DFT results

AlH(CH$_3$)$_2$* dissociation to Al(CH$_3$)$_2$* and H* on the Al/Sc-terminated Al$_3$Sc(111) surface at a preadsorbed N(CH$_3$)$_2$ coverage of 4.3 nm⁻², 1.16 nm² cell
functional: r2SCAN+rVV10//rev-vdW-DF2
remark: the same calculation in rev-vdW-DF2 missed its lab check on clean surfaces' barriers; any barrier to entering the layer is left out
saddle-point energy with respect to the gaseous reactant: -1.53 eV

amorphous SiO_x (x = 1.5) in a supercell of composition Si$_{44}$O$_{66}$, reaction Si-O + NH3 → Si-NH2 + H-O of one molecule with one Si-O bond, at one 1.62 Å bond picked as typical, with the attacked Si bonded to 3 O and 1 Si, and the leaving O to 2 Si at an angle of 150° to the bond
functional: PBE0-D3(BJ) on r2SCAN+rVV10 geometries
remark: the same calculation in r2SCAN+rVV10 missed its lab check on reaction energies; the glass is a bond-switching model; other bonds change too
E(product) − E(empty glass) − E(free molecule): 1.17 eV

O vacancy near the interface of SiO$_2$ on Si$_{0.5}$Ge$_{0.5}$(001) at the in-plane lattice constant of Si, 0.9 Å into the Si0.5Ge0.5 from interface 1, total charge 0, reaction: Si-Si + HF → Si-F + H-Si
functional: RPBE
remark: one path at one site in one model; the reactants have a lower arrangement; not checked against measurements
E$_{TS}$ − E$_{IS}$: 0.78 eV
reaction energy, ΔE: -1.26 eV

Ni(PF$_3$)$_2$* dissociation to Ni(PF$_3$)* and PF$_3$* on the mixed Ni/Si termination of NiSi(010) (b < a < c setting)
functional: RPBE//rev-vdW-DF2
remark: this method puts whole depositions too far uphill
reaction energy E$_{rxn}$, non-interacting separate adsorbates: -0.69 eV

Rh(CH$_2$CHCH$_2$)(CO)$_2$* dissociation to Rh(CH$_2$CHCH)(CO)$_2$* and H* on the Al/Rh-terminated RhAl(110) surface at a preadsorbed CH$_3$ coverage of 5.9 nm⁻², 1.01 nm² cell
functional: harmonic transition-state theory on RPBE//rev-vdW-DF2
remark: the barrier may be too high, as the path starts above the reactants' lowest state; the layer rearranges into a higher form than its reference, and a lower one may exist; may be too fast, as any rise to the separated fragments isn't counted
common logarithm of the reaction probability per surface collision from the gas phase at 300 °C, layer blocking not included: -24.1

hexagonal lanthana, Si$_\text{La}$ center, charge 0, spin 1/2, about Cs symmetry, nucleus: La with 7 O at 2.33 to 2.76 Å, 3.86 Å from the atom with the most spin, mean of 2 alike
functional: DD-PBE0 on HSE06 geometries
remark: this charge is never the stable one; probably depends on the cell's size
∫(ρ↑ − ρ↓) dV over the atom's Voronoi cell: 0.005 electrons

alpha-cristobalite SiO$_2$ (101) surface carrying 4.9 × 10¹⁴ single silanols/cm², band of the O-H stretch of weakly hydrogen-bonded OH bonded to Si (the lower in wavenumber of 2 such; 2 modes per cell) at the reacting site before the step Mo(CO)6 → Mo(CO)5* + CO, 1.6 nm² cell
functional: rev-vdW-DF2
average length of the stretching bonds: 0.981 Å

hydroxylated monoclinic ZrO2(-111), with 4.5 bridging OH per nm², N atom (bonded to 2 C and Zr; one of 2 alike) of intact adsorbed Zr(NMe2)4, coverage 0.75 per nm²
functional: r2SCAN+rVV10
remark: a bond of the surface opens
distance from N to its nearest bonded C neighbour: 1.44 Å
distance from N to its farthest bonded C neighbor: 1.45 Å
r(N-Zr): 2.07 Å
vertical position with respect to the top non-H surface atom prior to adsorption: 3.4 Å